B6O (hexaboron monoxide) in R-3m, no. 166 / DFT (r2SCAN) / rms vibrational amplitude of boron along a single axis at T = 0 K 0.048 Å / rms vibrational amplitude of oxygen along a single axis at T = 0 K 0.046 Å
AlTlS2 in C2/c, no. 15 / r2SCAN+rVV10 / Tl-projected mean phonon frequency 39 cm⁻¹ / Al-projected mean phonon frequency 333 cm⁻¹ / S-projected mean phonon frequency 231 cm⁻¹
Ca2Pt3O8 in R-3m / DFT (r2SCAN) / static k value 8.8
CrScSr2AsO3 in P4/nmm, no. 129 / DFT (r2SCAN) / shortest Sc–O bond length 1.98 Å / shortest Sr–O bond length 2.40 Å / shortest Cr–As bond length 2.55 Å
4H-barium manganese trioxide / r2SCAN+U / rms vibrational amplitude of barium along a single axis at T = 298 K 0.078 Å / rms vibrational amplitude of manganese along a single axis at T = 298 K 0.055 Å / rms vibrational amplitude of oxygen along a single axis at T = 298 K 0.075 Å
Cd2V2O7 in C2/m / DFT (r2SCAN) / electron Fröhlich coupling constant 3.29 / polaron binding energy E_pol (electron) 191 meV / m*_pol (electron) 3.5 m_0 / hole Fröhlich parameter αh 4.28 / binding energy of the hole polaron 255 meV / mean energy of the longitudinal polar phonons 56 meV
V2FeO6 in C2/c, no. 15 / r2SCAN+U / E_form -2.19 eV/atom [observed: V2FeO6 (phase not stated): formation enthalpy -1899 kJ/mol (298 K)]
FeInTeO6 in P42nm / r2SCAN+U and HSE06 / maximum thickness-shear electromechanical coupling coefficient k² 0.2 % / maximum effective transverse piezoelectric stress constant of a clamped thin film 0.20 C/m2 / energy harvesting figure of merit in the optimum orientation 0.33 GPa
Cd3HgTe4 in I-42m, no. 121, hole carriers / r2SCAN + spin-orbit coupling (remark: The undoped crystal's own electrons and holes change the coefficient by 10 μV/K or more up to 10¹⁸ per cm³ at 600 K and up to 10¹⁹ at 900 K, and the second set's often at heavier doping and lower temperature too. Those values hang on the gap, and on giving electrons and holes the same relaxation time. r2SCAN usually makes a gap too narrow. HSE06 gives these bands a gap of 0.87 eV) / (S²σ/τ)_max at T = 900 K subject to abs(S) ≥ 100 μV/K 30 ×10¹⁰ W/(m K² s)
BaZnO2 (barium zinc oxide) in P3_121, no. 152 / DFT (r2SCAN) / Fröhlich coupling constant αh 5.6 / electron Fröhlich coupling constant 1.9
AlSiSe in R-3m, no. 166, at 600 K / r2SCAN+rVV10 / median vg (heat carriers, lowest-κ direction) 1.6 km/s / median τph (heat carriers, lowest-κ direction) 41 ps
cubic caesium lead chloride, hole carriers / r2SCAN + spin-orbit coupling / absolute Seebeck coefficient S(T = 600 K) at doping level N = 1e+18 cm⁻³ 363 uV/K / absolute Seebeck coefficient S(T = 600 K) at doping level N = 1e+19 cm⁻³ 180 uV/K / absolute Seebeck coefficient S(T = 600 K) at doping level N = 1e+20 cm⁻³ 63 uV/K
KNaTeO3·3H2O in P31c, electrons / r2SCAN + spin-orbit coupling / largest ratio of power factor to scattering time at 300 K 12 ×10¹⁰ W/(m K² s) / largest ratio of power factor to scattering time at 600 K 18 ×10¹⁰ W/(m K² s) / largest ratio of power factor to scattering time at 900 K 20 ×10¹⁰ W/(m K² s)
BaCuAs in P63/mmc / r2SCAN+rVV10 / rms vibrational amplitude of barium along a single axis at T = 0 K 0.039 Å / rms vibrational amplitude of copper along a single axis at T = 0 K 0.048 Å / rms vibrational amplitude of arsenic along a single axis at T = 0 K 0.042 Å
NiGd2BaO5 in Immm, no. 71 / r2SCAN+U / average second-order on-site IFC of Ba atoms 79 N/m / average second-order on-site IFC of Gd atoms 237 N/m / average second-order on-site IFC of Ni atoms 238 N/m / average second-order on-site IFC of O atoms 145 N/m
Y3In3TiTe8 in R-3m / r2SCAN+rVV10 / Y-projected mean phonon frequency 130 cm⁻¹ / In-projected mean phonon frequency 65 cm⁻¹ / Ti-projected mean phonon frequency 165 cm⁻¹ / Te-projected mean phonon frequency 95 cm⁻¹